DFT results

RaNiO3 (P6_3/mmc) was studied in r²SCAN+U, where its highest vibration at Γ, without the longitudinal shift equals 635 cm⁻¹, its scattering efficiency of the strongest Raman line above 50 cm⁻¹ equals 1656.0 10⁻⁹ per cm and steradian, its scattering efficiency of all the Raman lines above 50 cm⁻¹, longitudinal ones aside equals 3377.9 10⁻⁹ per cm and steradian and its share of the strongest Raman line in the area of all above 50 cm⁻¹, longitudinal ones aside equals 49 %. Within r²SCAN, Sr2PdO3 (Immm) is found to have a highest vibration at Γ, without the longitudinal shift of 624 cm⁻¹. Within r²SCAN, LuNi2Ge2 (I4/mmm) is found to have a highest vibration at Γ, without the longitudinal shift of 269 cm⁻¹, a lowest optical vibration of 77 cm⁻¹ and a frequency of Lu in step with its own copies of 86 cm⁻¹. Within r²SCAN+rVV10, MgGa2Br8 (P-1) is found to have a highest vibration at Γ, without the longitudinal shift of 307 cm⁻¹, a frequency of the strongest Raman line of 204 cm⁻¹, a scattering efficiency of the strongest Raman line above 50 cm⁻¹ of 372.9 10⁻⁹ per cm and steradian, a scattering efficiency of all the Raman lines above 50 cm⁻¹, longitudinal ones aside of 973.7 10⁻⁹ per cm and steradian and a share of the strongest Raman line in the area of all above 50 cm⁻¹, longitudinal ones aside of 38 %.